First-principles data

r2SCAN on HSE06 geometries predicts that La substituting for Zr in monoclinic zirconia (charge +1, spin 1, about C1 symmetry, nucleus: Zr with 7 O at 2.03 to 2.45 Å, 2.06 Å from the atom with the most spin) (remark: a lower, rearranged state exists; the isotropic part is numerically unsure by about 3 MHz; the isotropic part lacks core polarization; in a test radical the isotropic part was over 25% off the all-electron value) has a ⁹¹Zr isotropic hyperfine coupling constant of 5.81 MHz.